B₅N₃AsP (Amm2)
functional: PET-OMAD-S (machine-learned potential)
Debye characteristic temperature from elastic data: 653.3 K

Ti2Rh2AsP (P-4m2)
functional: optB88-vdW
Debye characteristic temperature from elastic data: 371.8 K

Sc₄CS₃ (Cmmm)
functional: HSE06
Debye characteristic temperature from elastic data: 622.9 K

CaAuAs (P6̄m2)
functional: PBEsol
Debye characteristic temperature from elastic data: 223.4 K

CaZrNb₂B₈ (Immm)
functional: PBEsol
Debye characteristic temperature from elastic data: 968.1 K

MgLu₃O (Pm3̄m)
functional: r²SCAN
Debye characteristic temperature from elastic data: 294.9 K

Ag₂CdSnBr₆ (R3)
functional: r²SCAN
Debye characteristic temperature from elastic data: 129.9 K

MgBeZn₂Se₄ (R3m)
functional: PBEsol
Debye characteristic temperature from elastic data: 282.9 K

Na2LiO3 (Cm)
functional: MACE-MPA-0 (machine-learned potential)
Debye characteristic temperature from elastic data: 245.7 K

NaLiGa₂Te₄ (I4̄)
functional: PBEsol
Debye characteristic temperature from elastic data: 140.8 K

Mg₄CdS₅ (R3m)
functional: PBEsol
Debye characteristic temperature from elastic data: 305.8 K

Ca₂Mg₃Pd₂ (C2/m)
functional: PBEsol
Debye characteristic temperature from elastic data: 290.3 K

Ba₄SbI₂Cl₃ (Cm)
functional: PET-OMat-S (machine-learned potential)
Debye characteristic temperature from elastic data: 117.2 K

PbSWO₆ (P3)
functional: HSE06
Debye characteristic temperature from elastic data: 241.5 K

ZnHfS2O (Cc)
functional: MACE-MPA-0 (machine-learned potential)
Debye characteristic temperature from elastic data: 309.0 K

CaIn₄Sb₂ (C2/m)
functional: PET-MAD-S 1.6 (machine-learned potential)
Debye characteristic temperature from elastic data: 151.9 K